Calculated properties

Cd1 F4 Fe1 [P2/c], start: HSE06 by DFT (HSE06) → HSE06 starting-point band gap for G0W0 2.20 eV